Simulation summary

DFT (r2SCAN) gives V_Ga near the interface of HfO2 with the (110) face of GaAs (interface 2 (lower GaAs (110) vs HfO2), 3.3 Å into GaAs, site with 4 As bonds) (remark: one site in one model; the defect moves or rebonds away from this site; a broken-symmetry spin state; the same calculation in HSE06 missed its lab check) an effective electron correlation energy, U_eff, of the defect in charge state 0 of -0.61 eV. r2SCAN on r2SCAN+rVV10 geometries gives the adsorbed product of the step O-H* + O-Si(SiCl3)Cl2* → (O)2Si(SiCl3)Cl* + HCl (earlier: Si2Cl6 binds at O-H and loses Cl as HCl; SiCl3 = trichlorosilyl) on hydroxyl-terminated α-Al2O3(0001) at a bridging OH coverage of 15.3 nm⁻² (coverage 0.73 × 10¹⁴ cm⁻²) (remark: the product may have lower forms) a ΔVL on adsorption with respect to the adsorbate-free substrate of 1.04 eV. DD-r2SCAN gives arsenic substituting for nitrogen next to interstitial nitrogen in wurtzite gallium nitride (total spin moment of 1 μB in the 0 charge state and 0 μB in the -1 charge state) (remark: the pair isn't bound at some charges) an ε(0/−1) − E_v of 3.03 eV and an E_c − ε(0/−1) of 0.66 eV. DFT (LDA) gives Mg,Mo-codoped polar orthorhombic HfO2 (Pca2₁) with 6.25% Mg and 6.25% Mo on the cation sites (fully relaxed, one Hf28Mg2Mo2O64 SQS, uniform switching through the tetragonal P4_2/nmc structure) (remark: the same calculation in r2SCAN+rVV10 missed its lab check; the tetragonal structure is distorted; real films switch at far lower fields) an intrinsic E_c from the steepest slope of the path (forward) of 15.7 MV/cm and an intrinsic switching field from the maximum slope of the energy path, backward of 16.1 MV/cm. r2SCAN on HSE06 geometries predicts that palladium substituting for aluminum in 2H-aluminum nitride (charge -1, spin 1, about Cs symmetry, nucleus: Al with 4 N at 1.89 to 1.91 Å, 4.94 Å from the atom with the most spin) (remark: the isotropic part lacks core polarization) has an isotropic hyperfine parameter a for ²⁷Al of 6.11 MHz and a b(²⁷Al) = (A_∥ − A_iso)/2 of 0.72 MHz. rev-vdW-DF2 predicts that the decomposition of WOF4* to WOF3* + F* over silicon-terminated tetragonal WSi2(112) with preadsorbed hydrogen (7.2 atoms/nm²) (A = 1.24 nm²) (remark: this method missed its lab check on clean surfaces' barriers; the barrier may be too high, as the path starts above the reactants' lowest state; the layer rearranges into a higher form than its reference, and a lower one may exist; it binds differently on the clean surface; the clean surface's value is doubtful) has a transition-state destabilization relative to the clean surface, both energies referenced to the gas (positive = less stable) of 0.70 eV. DFT (r2SCAN) predicts that a Zn atom (bonded to 4 O; 2.83 Å from the defect) at an O vacancy (charge +2; the missing O was bonded to 3 In and 1 Zn; nearest metals In at 2.3 Å, In at 2.3 Å, In at 2.4 Å, Zn at 2.8 Å and Zn at 3.3 Å) in amorphous phase of In-Ga-Zn-O with 2:1:3 cation stoichiometry (remark: not checked against measurements; a learned potential made the glass; without the cell's charged background, about 0.2 eV higher per unit of positive charge; with the core hole its sign may differ) has an initial-state contribution to the Zn 1s binding energy shift from the average over Zn atoms in the defect-free film of 0.25 eV and an initial-state Zn 1s core-level binding energy shift relative to the same atom in the defect-free structure of 0.27 eV. r2SCAN+rVV10 gives a ZrSSe (S-Zr-Se from the bottom) on HfSe2 bilayer as its top layer slides from the AbC AbC into the AbC BcA stacking (registry given bottom first, anions in caps, strained to a shared lattice constant a) (remark: not checked against measurements) a lattice constant a of 3.741 Å, an in-plane strain ε_xx = ε_yy of the HfSe2 layer of -0.20 %, a biaxial strain of the ZrSSe (S-Zr-Se from the bottom) layer of 0.21 %, an absolute value of the vacuum potential step across an isolated ZrSSe layer held at this lattice of 0.076 V, a change in electrostatic potential difference across the slab (vacuum above minus vacuum below) of -39.7 mV and a switchable 2D polarization (half the absolute change in out-of-plane dipole moment per unit area) of 0.176 pC/m. r2SCAN+rVV10 gives Li/Si co-doped zinc-blende AlN (2.08% Li and 4.17% Si, as fractions of cation sites) (fully relaxed, single Al45Si2LiN48 SQS) an effective coordination number of N of 3.9 and a mean bond length at N sites of 1.882 Å. DD-PBE0 on HSE06 geometries gives aluminum substituting for lanthanum next to an oxygen vacancy in A-type lanthanum oxide (charge +1, spin 1/2, on the O site with 6 La at a mean 2.73 Å, about Cs symmetry, nucleus: La with 7 O at 2.35 to 2.77 Å, 3.82 Å from the atom with the most spin, mean of 2 alike) (remark: the isotropic part lacks core polarization) a ¹³⁹La isotropic hyperfine coupling constant of 14.5 MHz and a lanthanum-139 axial hyperfine parameter b (with A∥ = a + 2b) of 0.20 MHz. optB88-vdW//rev-vdW-DF2 predicts that the surface reaction CH2C(C)C(C)CH2_ads → CH2C(C)CC_ads + CH2_ads at the Al/Ru-terminated (110) surface of RuAl (remark: the same calculation in rev-vdW-DF2 missed its lab check) has an E_a from the adsorbed reactant of 1.40 eV. transition-state theory on HSE06-D3(BJ)//r2SCAN+rVV10 with a ωB97M-V cluster correction gives the reaction O-Ta(NMe2)4* → O-TaH(NMe2)3* + MeN=CH2 (β-hydride elimination; following O-H* + Ta(NMe2)5 → O-Ta(NMe2)4* + HNMe2; the grafted Ta is bonded to one O of the surface) on hydroxylated α-cristobalite SiO2(101) (single silanols, 4.9 OH/nm²) (simulation cell of area 1.63 nm²) (remark: not checked against measurements; a lower path may exist; the products lie above the transition state; the saddle may be that of another motion) a log10 of the barrier-crossing rate constant (k in s⁻¹) at 100 °C of -8.9, a log10 of the barrier-crossing rate constant (k in s⁻¹) at 200 °C of -4.2, a log10 of the barrier-crossing rate constant (k in s⁻¹) at 300 °C of -1.1 and a log10 of the barrier-crossing rate constant (k in s⁻¹) at 400 °C of 1.0.